Computed values

Crystal, Case, Theory, Remark, Segregation energy from a substitutional site in bulk Cu (negative if bound) (most stable site) [eV]
"grain-boundary Ag in fcc Cu (Σ7 twist, (111) plane)", one solute atom per 1.16 nm², RPBE, the same calculation in r2SCAN missed its lab check, -0.14